Calculated properties

According to harmonic transition-state theory on optB88-vdW//rev-vdW-DF2, the dissociation of adsorbed CH3CH2I into adsorbed CH2CH2I and H on F-precovered Ir(111) (11.6 F atoms per nm²) (1.03 nm² cell) (remark: the same calculation in rev-vdW-DF2 missed its lab check on clean surfaces' barriers) has a log₁₀ of the forward rate constant k_f (s⁻¹) at 200 °C of 1.4, a log₁₀ of the forward rate constant k_f (s⁻¹) at 300 °C of 3.2, a log₁₀ of the forward rate constant k_f (s⁻¹) at 400 °C of 4.4 and a log₁₀(k_−1/s⁻¹), reverse step, per site with θ = 1 for each reacting adsorbate, T = 300 °C of 4.4.
According to harmonic transition-state theory on optB88-vdW//rev-vdW-DF2, the reaction C2H5* → CH3* + CH2* on Rh(100) (remark: the same calculation in rev-vdW-DF2 missed its lab check on barriers) has a log₁₀ of the forward rate constant k_f (s⁻¹) at 200 °C of 2.7, a log₁₀ of the forward rate constant k_f (s⁻¹) at 300 °C of 4.5, a log₁₀ of the forward rate constant k_f (s⁻¹) at 400 °C of 5.8 and a log₁₀(k_−1/s⁻¹), reverse step, per site with θ = 1 for each reacting adsorbate, T = 300 °C of 4.3.